First-principles data

Task: estimate the r²SCAN result for orthorhombic Ca3ZnAl4O10 in Pca2_1, orthorhombic.
Answer: c-axis hole mass mh,c 2.9 m_e and hole effective mass along b 24 m_e